## (110) CsCl-type AgY surface, 10.1 Å thick film
r2SCAN results
surface energy σ: 1.08 J/m^2